DFT results

transition state 3 of the AlCl₂(H₂O)-NHAl(OH)₂(H₂O) + HF₂⁻ reaction in water (Al–N scission pathway, cluster model of AlN), 3 further explicit waters, etchant at 1 mol/L, a path on which the metal first binds the new group; at this point: Al-N breaks by B3LYP-D4/C-PCM -> Al–N distance to the leaving group 3.235 angstrom, absolute value of the imaginary frequency 80 cm⁻¹